First-principles data

Compound; Symmetry; System; Theory; Remark; Result
monoclinic B1 Bi1 O3; P21/c, no. 14; Be_B; r2SCAN with HSE06 band edges; further charges may be stable; "unpaired electrons (charge 0) 1; unpaired electrons (charge -1) 0.00"
hexagonal In3 O4 P1; P63, no. 173; C_O, Wyckoff site 2b, x = 1/3, y = 2/3, z = 0.19; r2SCAN with HSE06 band edges; further charges may be stable; "unpaired electrons (charge 0) 2; unpaired electrons (charge -1) 1; unpaired electrons (charge -2) 0.00"
InAlP2; I-42d; P on In's site; r2SCAN with HSE06 band edges; -; "unpaired electrons (charge +2) 0.00; unpaired electrons (charge +1) 1; unpaired electrons (charge 0) 0.00; unpaired electrons (charge -1) 1"
monoclinic B1 Na3 P2; P21/c, no. 14; V_P, reduced coordinates (0.45, 0.06, 0.73), position 4e; r2SCAN with HSE06 band edges; further charges may be stable; "unpaired electrons (charge +1) 0.00; unpaired electrons (charge 0) 1; unpaired electrons (charge -1) 2"